Computed values

Crystal	Space group	Case	Theory	Result
CsBa7Zr8O24	Pm-3m	neutral O vacancy, O-rich	r²SCAN	defect formation energy 0.34 eV
MgCu4Sn-type PrMgNi4	-	-	r²SCAN	density ρ 7.56 g/cc; energy above the convex hull of competing phases -28 meV/atom; total density of states (TDOS) at EF 0.56 per eV per atom
TlZnB5O10	P2_1/c	(10-1) surface	r²SCAN	surface formation energy 0.83 J/m^2
KVTe2	C2/m	-	r²SCAN+rVV10	calculated band gap Eg 0.00 eV